When ZrSnS2Se2 in Cm (+1.5% biaxial strain in the (010) plane) is calculated with r2SCAN, the longest center-to-vertex distance in the Sn coordination polyhedron is 2.723 Å and the out-of-plane strain ε⊥ for the (010) orientation is -0.771 %.

We ran r2SCAN+rVV10 on tritin tetroxide in #14 (+3% equibiaxial strain in (100)) and found that its longest center-to-vertex distance in the Sn coordination polyhedron is 2.136 Å and its out-of-plane strain ε⊥ for the (100) orientation is -1.808 %.